Simulation summary

tetragonal SrCu2Ge2 (001) surface [No. 139], outermost layer a half layer of Sr, subsurface Ge
functional: r²SCAN
mean of the two principal surface stresses (tension positive): 0.6 N/m

dyscrasite (Ag3Sb) [No. 25], (010) surface plane, outermost layer a half layer of AgSb, subsurface 2 Ag
functional: r²SCAN
mean of the two principal surface stresses (tension positive): 1.9 N/m

rhombohedral ordered Hg0.5Cd0.5Te (11-20) surface [No. 160], outermost layer HgCdTe2, subsurface HgCdTe2
functional: r²SCAN+rVV10
mean of the two principal surface stresses (tension positive): 0.4 N/m

BaLaAuTe3 [Cmcm], (130) surface, ending in Au over BaTe
functional: r²SCAN+rVV10
mean of the two principal surface stresses (tension positive): 0.5 N/m